First-principles data

1. CuLu₂O₁₄S₂Te₂ (011̄) surface in No. 2, O-terminated, with O, half a layer of S, O, O and Lu beneath: DFT (r2SCAN) surface energy 0.5 J/m²
2. C₂H₅NaO₆P₂Zn in No. 14, O-site Cl, defect on 4e at 0.38, 0.54, 0.08, at the chemical potentials of the phases the host would decompose to: r²SCAN+rVV10 with HSE06 band edges formation energy with Fermi level in mid gap 1.63 eV